First-principles data

formula; symmetry; system; theory; remark; ω_max(Γ) [cm-1]
Ga2AgCo2; P-3m1, No. 164; -; PET-OMat-S (machine-learned potential); without LO-TO splitting; 264
TaLu2LiO6; P2_1/c, No. 14; -; r²SCAN; without LO-TO splitting; 757
Sn2Cd4SeTe5; P3m1; -; r²SCAN; without LO-TO splitting; 145
Sr2ZnBiAs; Cmc21; -; PBEsol; without LO-TO splitting; 221
ZnNiLu2Si2; Pmm2, No. 25; -; PBEsol; "doubtful: it relaxed to a cell whose proportions differ from the given one's by over 8%; without LO-TO splitting"; 371
Cd3ZnSe3Te; Cm; -1.5% uniaxial strain along [100]; r²SCAN; without LO-TO splitting; 197
NiPtRu2; P4mm, No. 99; -; MACE-MPA-0 (machine-learned potential); without LO-TO splitting; 204
Hg2Mg2Se3Te; R3m, No. 160; -1% (11-20) biaxial strain; r²SCAN; without LO-TO splitting; 315
TiAu2; I4/mmm; +2.4% biaxial strain in the (100) plane; PBEsol; without LO-TO splitting; 212
RaLi2GeSe4; I-42m, No. 121; +0.8% (001) biaxial strain; PET-MAD-S 1.6 (machine-learned potential); without LO-TO splitting; 266
Ga4InPAs4; R3m, No. 160; under 3 GPa pressure; HSE06; without LO-TO splitting; 380
In2S2Te; R3m, No. 160; -; r2SCAN+rVV10; without LO-TO splitting; 266
CuLaMg; P4/nmm, No. 129; -; HSE06; without LO-TO splitting; 279
AgFr4Br3; Cmmm, No. 65; -; r²SCAN; without LO-TO splitting; 76
Zn3STe2; P63mc; -; PET-OMAD-S (machine-learned potential); without LO-TO splitting; 314
Zn2ZrMg; P4/mmm, No. 123; -; PET-MAD-S 1.6 (machine-learned potential); without LO-TO splitting; 231
BiAl2SbTe4; P2/m, No. 10; at the lattice parameters of Al2BiAsTe4; PET-OMAD-S (machine-learned potential); without LO-TO splitting; 241
K2InScS4; P-3m1; -; PET-MAD-S 1.6 (machine-learned potential); without LO-TO splitting; 356
SrO4Cl2; Ccce; -; PET-OMAD-S+D3(BJ) (machine-learned potential); without LO-TO splitting; 859
CdAu2SiSe3Te; Cm, No. 8; -; HSE06; without LO-TO splitting; 404
Ni5Ir; Cmmm, No. 65; -0.75% (010) biaxial strain; SevenNet-l3i5 (machine-learned potential); without LO-TO splitting; 279
Ru3CdAl4; Pmmm; -; PET-MAD-S 1.6 (machine-learned potential); without LO-TO splitting; 383
Ga2NP; P-4m2, No. 115; -; r²SCAN; without LO-TO splitting; 551
Au3Sc2Ca; P4/mmm, No. 123; -; SevenNet-l3i5 (machine-learned potential); without LO-TO splitting; 214